Simulation summary

Calculations on Li4PtCrO6 (space group C2) with r²SCAN shifted to the HSE06 gap yield a theoretical onset above band gap of 0.17 eV, an onset of direct absorption at 10 per μm of 2.17 eV, a direct absorption at 589 nm of 8.1 per μm and an efficiency of an ideal solar cell 0.5 μm thick by direct absorption of 21.1 %.